First-principles data

| Crystal | System | Theory | Remark | Result |
|---|---|---|---|---|
| gas-phase reaction Y(OMe)3 → YH(OMe)2 + HCHO | - | PBE0-D3(BJ) | not checked against measurements; the saddle lies below the separated products | activation entropy ΔS‡ at T = 298 K and p = 1 bar for a single step -2 J/(mol K) |
| gas-phase protolysis Al(CH3CH(CH3)O)(CH3)2 + HI → Al(CH3CH(CH3)O)(CH3)I + CH4 | - | ωB97X-D3(BJ) | - | ΔS‡(298 K, 1 bar) relative to separated reactants on the singlet surface -161.5 J/(mol K); ΔZPE‡ (singlet, relative to separated reactants) 2.0 kJ mol⁻¹ |
| the gas-phase oxidative addition Rh(EtCp) + H2O → RhH(EtCp)(OH) | - | ωB97X-D3(BJ) | - | activation entropy ΔS‡ at 298 K and 1 bar (triplet pathway, relative to isolated reactants) -145.9 J/(mol K); ΔZPE‡ relative to separated reactants (triplet path) -4.8 kJ mol⁻¹ |
| the gas-phase protolysis W(CH3)6 + HCl → W(CH3)5Cl + CH4 | - | ωB97X-D3(BJ) | - | ΔS‡(298 K, 1 bar) relative to separated reactants on the singlet surface -164.9 J/(mol K); ΔZPE‡ (singlet, relative to separated reactants) 9.0 kJ mol⁻¹ |
| gas-phase protolysis MnCp2 + PH3 → Mn(PH2)Cp + CpH | - | ωB97X-D3(BJ) | a ground state's spin is unsure | activation entropy at 298 K and 1 bar (from separated reactants, sextet path) -144.0 J/(mol K); zero-point contribution to the activation enthalpy (from separated reactants, sextet path) -3.4 kJ/mol |
| protolytic elimination of HF from RuClF4 + HCl to form RuCl2F3 in the gas phase | - | ωB97X-D3(BJ) | - | activation entropy at 298 K and 1 bar from separated reactants, quartet path -146.0 J/(mol K); zero-point contribution to the activation enthalpy from separated reactants, quartet path 1.2 kJ mol⁻¹ |
| protolytic elimination of CH4 from BF2CH3 + HF to form BF3 in the gas phase | - | ωB97X-D3(BJ) | - | ΔS‡(298 K, 1 bar) relative to separated reactants on the singlet surface -157.1 J/(mol K); ΔZPE‡ (singlet, relative to separated reactants) -0.8 kJ mol⁻¹ |
| the gas-phase ligand exchange GeH3Cl + AlH3 → GeH4 + AlH2Cl | - | ωB97X-D3(BJ) | - | ΔS‡(298 K, 1 bar) relative to separated reactants on the singlet surface -132.6 J/(mol K); ΔZPE‡ (singlet, relative to separated reactants) 8.7 kJ mol⁻¹ |
| gas-phase silylation TaH3Cp2 + Si2H6 → TaH2(SiH3)Cp2 + SiH4 | - | ωB97X-D3(BJ) | - | ΔS‡(298 K, 1 bar) relative to separated reactants on the singlet surface -170.8 J/(mol K); ΔZPE‡ (singlet, relative to separated reactants) 11.2 kJ mol⁻¹ |
| the gas-phase oxidative addition RhCl(CO) + HBr → RhHBrCl(CO) | - | ωB97X-D3(BJ) | - | activation entropy ΔS‡ at 298 K and 1 bar (triplet pathway, relative to isolated reactants) -111.6 J/(mol K); ΔZPE‡ relative to separated reactants (triplet path) -0.7 kJ mol⁻¹ |
| gas-phase abstraction from Nb(CH3)3Cl2 by atomic oxygen to form Nb(CH2)(CH3)2Cl2 and OH | - | ωB97X-D3(BJ) | - | activation entropy ΔS‡ at 298 K and 1 bar (triplet pathway, relative to isolated reactants) -99.5 J/(mol K); ΔZPE‡ relative to separated reactants (triplet path) -14.3 kJ mol⁻¹ |
| the gas-phase oxidative addition Mo(C6H6)(CO)2 + CH4 → MoH(C6H6)(CH3)(CO)2 | - | ωB97X-D3(BJ) | - | ΔS‡(298 K, 1 bar) relative to separated reactants on the singlet surface -133.7 J/(mol K); ΔZPE‡ (singlet, relative to separated reactants) -3.9 kJ mol⁻¹ |
| gas-phase addition pathway from MoOCl3 + HI to Mo(OH)Cl3I | - | ωB97X-D3(BJ) | - | ΔS‡(298 K, 1 bar) relative to separated reactants on the doublet surface -159.5 J/(mol K); ZPE contribution to ΔH‡ relative to the separated reactants on the doublet surface -0.7 kJ mol⁻¹ |
| vapor-phase conversion of Co(CO)3 into CoH(CH3)(CO)3 via CH4 oxidative addition | - | ωB97X-D3(BJ) | - | ΔS‡(298 K, 1 bar) relative to separated reactants on the doublet surface -123.6 J/(mol K); ZPE contribution to ΔH‡ relative to the separated reactants on the doublet surface -3.0 kJ mol⁻¹ |
| gas-phase reaction of the precursor Ir(C2H4)(acac) with the co-reactant CH3CH2I, giving Ir(C2H4)(C2H5)(acac)I by oxidative addition | acac: acetylacetonate | ωB97X-D3(BJ) | - | ΔS‡(298 K, 1 bar) relative to separated reactants on the singlet surface -189.5 J/(mol K); ΔZPE‡ (singlet, relative to separated reactants) 0.8 kJ mol⁻¹ |
| the gas-phase protolysis Ta(OH)2Cl3 + H2O → Ta(OH)3Cl2 + HCl | - | ωB97X-D3(BJ) | - | ΔS‡(298 K, 1 bar) relative to separated reactants on the singlet surface -155.3 J/(mol K); ΔZPE‡ (singlet, relative to separated reactants) -2.8 kJ mol⁻¹ |